DFT results

single Os atom adsorbed on Pd(100)
functional: DFT-PBEsol
distance to the nearest Pd atom (at the easiest hop's saddle): 2.34 Å
height above the clean surface's outermost atom (at the easiest hop's saddle): 1.65 Å
Bader charge (at the easiest hop's saddle): 0.22 e
magnitude of its Hirshfeld spin moment (at the easiest hop's saddle): 2.74 μB